First-principles data

Calculations on a film of Al (111) on Te$_2$O$_5$ (001) with r²SCAN+rVV10 (remark: this method failed a lab check: work of separation) yield a work of separation of 3.00 J/m².